DFT results

## gas-phase reaction BF(OH)2 → BF(OH) + OH
a collision-limit estimate on ωB97M(2)//PBE0-D3(BJ) results
remark: not checked against measurements
log10 of an upper bound on the high-pressure rate constant in s⁻¹ (200 °C): -49.9
log10 of an upper bound on the high-pressure rate constant in s⁻¹ (300 °C): -37.9
log10 of an upper bound on the high-pressure rate constant in s⁻¹ (400 °C): -29.6

## acetic acid adsorbed on α-quartz SiO2(0001) with 9.7 geminal silanols per nm², coverage 0.70 per nm², intact
r²SCAN+rVV10 results
shortest hydrogen bond (O-H···O, from the adsorbate's H to the acceptor): 1.67 Å
largest change in C-O bond length on adsorption: -0.045 Å
largest change in O-H bond length on adsorption: 0.031 Å
largest change in C-C bond length on adsorption: -0.005 Å

## gas-phase ligand exchange Ru(EtCp)2 + AlCl3 → Ru(EtCp)Cl + Al(EtCp)Cl2
transition-state theory with Eckart tunneling on r²SCAN-D4//ωB97X-D3(BJ) results
remark: not checked against measurements; in ωB97M-V at 300 °C it's limited by the products' separation, so only an upper bound
log10 of the rate constant in cm³ molecule⁻¹ s⁻¹ (100 °C, high-pressure limit): -39.2
log10 of the rate constant in cm³ molecule⁻¹ s⁻¹ (200 °C, high-pressure limit): -32.4
log10 of the rate constant in cm³ molecule⁻¹ s⁻¹ (300 °C, high-pressure limit): -28.0
log10 of the rate constant in cm³ molecule⁻¹ s⁻¹ (400 °C, high-pressure limit): -24.9

## 4H-silicon carbide, interstitial W atom (W_i), total spin moment of 0 μB in the +4 charge state and 1 μB in the +3 charge state
HISS results
remark: an unsure charge correction; such values missed their lab check
relaxation energy (charge +4, from the geometry of charge +3): 0.57 eV
Huang Rhys factor (charge +4, from the geometry of charge +3): 19
effective phonon energy (charge +4, along the +4/+3 configuration coordinate): 27 meV
relaxation energy (charge +3, from the geometry of charge +4): 0.66 eV
Huang Rhys factor (charge +3, from the geometry of charge +4): 22
effective phonon energy (charge +3, along the +4/+3 configuration coordinate): 27 meV

## isolated system of one neutral hydrogen atom and one neutral magnesium atom, lowest of the calculated electronic states
scalar-relativistic r²SCAN results
highest occupied orbital energy (1.2 Å apart): -3.86 eV
highest occupied orbital energy (1.3 Å apart): -3.94 eV
highest occupied orbital energy (1.4 Å apart): -4.02 eV

## amorphous Al2O3, reaction Al-O + HBr → Al-Br + H-O of one molecule with one Al-O bond, at one 1.74 Å bond picked as typical, with the attacked Al bonded to 4 O, and the leaving O to 3 Al at angles of 114° and 116° to the bond
transition-state theory on r²SCAN+rVV10 results
remark: not checked against measurements; a learned potential made the glass; other bonds change too; the highest of 2 saddles; includes the molecule's move from another atom, where it may react more easily; the attacked bond doesn't fully break; a higher saddle may lie on the way; the search may have missed a lower form; no tunnelling or back reaction
log10 of the prefactor in s⁻¹ (including the zero-point term, 25 °C): 14.0
log10 of the prefactor in s⁻¹ (including the zero-point term, 400 °C): 13.5
log10 of the prefactor in s⁻¹ (including the zero-point term, 900 °C): 13.4

## amorphous 1:4:1 indium-gallium-zinc oxide, Ga atom (bonded to 5 O; to 4 O without the defect; 3.40 Å from the defect) at interstitial H (charge -1; as H on metal; nearest metals Ga at 1.6 Å, Ga at 2.5 Å, In at 2.7 Å, Ga at 2.9 Å and Ga at 3.4 Å)
r²SCAN results
remark: such values missed their lab check; a learned potential made the glass; usually not the lowest form at this charge
quadrupole coupling C_Q of ⁷¹Ga: 12.2 MHz
field-gradient asymmetry η: 0.75

## CH2CHCH2* decomposition to CH2CHCH* + H* over Co/Si-terminated CoSi(100) with 13.7 atoms/nm² of predeposited silicon, 1.17 nm² surface supercell
optB88-vdW//rev-vdW-DF2 results
remark: the same calculation in rev-vdW-DF2 missed its lab check on clean surfaces' barriers; the surface itself rearranges; the layer rearranges into a higher form than its reference, and a lower one may exist; the barrier may be far too high, as the path may not begin at the reactant's lowest pose
activation barrier from the adsorbed reactant: 1.90 eV

## Ti_Zr in free-standing monolayer 1T-ZrS2
HSE results
remark: such values missed their lab check
transition level above valence band (0/-1): 1.71 eV
transition level below conduction band (0/-1): 0.34 eV
transition level relative to the vacuum level (0/-1): -5.39 eV

## amorphous 1:3:2 indium-gallium-zinc oxide, O atom (bonded to 1 In and 2 Ga; 3.64 Å from the defect) at an O vacancy holding one H (charge -1; as H on metal; the missing O was bonded to 3 Ga; nearest metals Ga at 1.6 Å, Ga at 1.8 Å, Ga at 2.1 Å, Ga at 3.4 Å and Ga at 3.6 Å)
r²SCAN results
remark: such values missed their lab check; a learned potential made the glass; metals trap two of the electrons, and in HSE06 such forms are almost never as stable as charge +1
quadrupole coupling C_Q of ¹⁷O: 2.33 MHz
field-gradient asymmetry η: 0.39

## bare TiN(100), MoOF4 adsorbed on a full inhibitor layer of acetic acid (bound by AcOH → C2H3O2* + ½ H2; 5.6 per nm²), less one molecule per cell,, 1.78 nm² cell
transition-state theory on optB88-vdW//r²SCAN+rVV10 results
remark: not checked against measurements; with estimated vibrations
Arrhenius activation energy of molecular desorption (400 °C): 3.07 eV
log10 of the rate constant of molecular desorption in s⁻¹ (250 °C): -11.2
log10 of the rate constant of molecular desorption in s⁻¹ (400 °C): -4.6
log10 of the rate constant of molecular desorption in s⁻¹ (550 °C): -0.4

## adsorbed N2 on the silicon-terminated (210) surface of HfSi (indexed with b < c < a)
RPBE//rev-vdW-DF2 results
remark: the same calculation in rev-vdW-DF2 missed its lab check on binding energies
harmonic free energy of adsorption at 10 Pa (200 °C): 0.71 eV
harmonic free energy of adsorption at 10 Pa (300 °C): 0.92 eV
harmonic free energy of adsorption at 10 Pa (400 °C): 1.13 eV